Calculated properties

When gaseous Ru(C4H6)(CO) (name: (butadiene)(carbonyl)ruthenium) is calculated with G0W0@ωB97X-D3(BJ)//ωB97X-D3(BJ) (remark: not checked against measurements), the IE of occupied level 7, numbered from the top with degenerate levels merged is 13.4 eV, the IE of occupied level 8, numbered from the top with degenerate levels merged is 13.9 eV, the IE of occupied level 9, numbered from the top with degenerate levels merged is 14.6 eV, the IE of occupied level 10, numbered from the top with degenerate levels merged is 15.1 eV, the IE of occupied level 11, numbered from the top with degenerate levels merged is 16.9 eV and the IE of occupied level 12, numbered from the top with degenerate levels merged is 17.8 eV.
We ran G0W0@ωB97X-D3(BJ)//ωB97X-D3(BJ) on gaseous HfBr(NMe2)3 (name: bromotris(dimethylamido)hafnium) (remark: not checked against measurements) and found that its IE of occupied level 7, numbered from the top with degenerate levels merged is 13.9 eV, its IE of occupied level 8, numbered from the top with degenerate levels merged is 15.1 eV, its IE of occupied level 9, numbered from the top with degenerate levels merged is 15.6 eV, its IE of occupied level 10, numbered from the top with degenerate levels merged is 16.1 eV, its IE of occupied level 11, numbered from the top with degenerate levels merged is 19.9 eV and its IE of occupied level 12, numbered from the top with degenerate levels merged is 22.5 eV.
When gaseous TaO(OMe)3 (name: trimethoxooxotantalum) is calculated with G0W0@ωB97X-D3(BJ)//ωB97X-D3(BJ) (remark: not checked against measurements), the IE of occupied level 7, numbered from the top with degenerate levels merged is 16.0 eV, the IE of occupied level 8, numbered from the top with degenerate levels merged is 22.3 eV, the IE of occupied level 9, numbered from the top with degenerate levels merged is 26.1 eV and the IE of occupied level 10, numbered from the top with degenerate levels merged is 30.6 eV.
We ran G0W0@ωB97X-D3(BJ)//ωB97X-D3(BJ) on gaseous NiCp(OH) (name: (cyclopentadienyl)(hydroxo)nickel) (remark: not checked against measurements) and found that its IE of occupied level 7, numbered from the top with degenerate levels merged is 10.6 eV, its IE of occupied level 8, numbered from the top with degenerate levels merged is 10.9 eV, its IE of occupied level 9, numbered from the top with degenerate levels merged is 11.2 eV, its IE of occupied level 10, numbered from the top with degenerate levels merged is 11.2 eV, its IE of occupied level 11, numbered from the top with degenerate levels merged is 13.3 eV and its IE of occupied level 12, numbered from the top with degenerate levels merged is 13.3 eV.
We ran G0W0@ωB97X-D3(BJ)//ωB97X-D3(BJ) on gaseous Si(NMe2)3(NEtMe) (name: tris(dimethylamino)(ethylmethylamino)silane) and found that its IE of occupied level 7, numbered from the top with degenerate levels merged is 12.8 eV, its IE of occupied level 8, numbered from the top with degenerate levels merged is 13.5 eV, its IE of occupied level 9, numbered from the top with degenerate levels merged is 13.7 eV, its IE of occupied level 10, numbered from the top with degenerate levels merged is 14.1 eV, its IE of occupied level 11, numbered from the top with degenerate levels merged is 14.7 eV and its IE of occupied level 12, numbered from the top with degenerate levels merged is 15.0 eV.
When gaseous Rh(acac)(CO) (name: (acetylacetonato)(carbonyl)rhodium) is calculated with G0W0@ωB97X-D3(BJ)//ωB97X-D3(BJ) (remark: not checked against measurements), the IE of occupied level 7, numbered from the top with degenerate levels merged is 11.5 eV, the IE of occupied level 8, numbered from the top with degenerate levels merged is 12.8 eV, the IE of occupied level 9, numbered from the top with degenerate levels merged is 13.3 eV, the IE of occupied level 10, numbered from the top with degenerate levels merged is 13.8 eV, the IE of occupied level 11, numbered from the top with degenerate levels merged is 14.0 eV and the IE of occupied level 12, numbered from the top with degenerate levels merged is 14.5 eV.
We ran G0W0@ωB97X-D3(BJ)//ωB97X-D3(BJ) on gaseous SiClI3 (name: chlorotriiodosilane) and found that its IE of occupied level 7, numbered from the top with degenerate levels merged is 16.9 eV.
When gaseous Ti(OMe)4(NHMe2) (name: (dimethylamine)tetramethoxotitanium) is calculated with G0W0@ωB97X-D3(BJ)//ωB97X-D3(BJ) (remark: not checked against measurements), the IE of occupied level 7, numbered from the top with degenerate levels merged is 13.4 eV, the IE of occupied level 8, numbered from the top with degenerate levels merged is 14.1 eV, the IE of occupied level 9, numbered from the top with degenerate levels merged is 14.2 eV, the IE of occupied level 10, numbered from the top with degenerate levels merged is 14.3 eV, the IE of occupied level 11, numbered from the top with degenerate levels merged is 14.4 eV and the IE of occupied level 12, numbered from the top with degenerate levels merged is 14.5 eV.